We ran PBEsol+DMFT on Co$_2$LiGe (space group I4/mmm) and found that its maximum long-time d-shell magnetic moment in the paramagnetic phase is 0.155 μB, its max. instantaneous d moment is 1.369 μB and its quasiparticle mass enhancement 1/Z is 1.491. We ran DFT (LDA) on BaPdAlGa (space group R3m) (on the lattice of BaPdZnGa) and found that its density of states within about 0.2 eV of the Fermi energy is 0.730 states/eV per atom and its mean magnitude of the group velocity on the Fermi surface is 3.709 10⁵ m/s. When SnCuAu (space group Imm2) is calculated with DFT-HSE06, the density of states within about 0.4 eV of the Fermi energy is 0.249 states/eV per atom and the highest zone-center phonon frequency of the computed cell is 179.8 cm^-1. When In$_2$S$_2$Se (space group Imm2) is calculated with DFT-PBEsol, the formation energy per atom is -0.51 eV/atom. When YNbO4 (space group P2/c) is calculated with DFT-r2SCAN (remark: without LO-TO splitting), the maximum zone-center phonon frequency (no LO-TO splitting) is 806 cm^-1. Experimentally, YNbO4 (M fergusonite (monoclinic), C2/c) has a highest zone-centre phonon of 815 cm⁻¹ (powder, Raman-active modes only, Raman spectroscopy). When eta-Mn$_3$N$_2$ (uniaxial [001] strain of -1.6%) is calculated with PET-OMat-S (machine-learned potential), the mean atomic volume is 9.6 Å^3/atom. When InAl4PAs4 (space group Imm2) is calculated with DFT-HSE06, the theoretical VBM–CBM gap is 1.98 eV. When ordered In$_{0.2}$Ga$_{0.2}$Al$_{0.6}$N (space group R3m) is calculated with TASK, the theoretical smallest valence-to-conduction band gap at the same k-point is 2.259 eV.